Calculated properties

1. hydroxylated wurtzite ZnO(0001) with a bridging OH density of 5.6 × 10¹⁴ cm⁻², surface O atom (bonded to Zn, and to C of the adsorbate; accepting an H bond from O; 0.6 Å above the adsorbate-free surface's top heavy atom) beside intact adsorbed CO2, adsorbed at a surface density of 0.92 × 10¹⁴ per cm²: r2SCAN ΔSCF on r2SCAN+rVV10 geometries (remark: the slab has an unscreened polarization field; a bond of the surface opens) final-state (screening) part of the O 1s shift (relative to the substrate's own line) 1.16 eV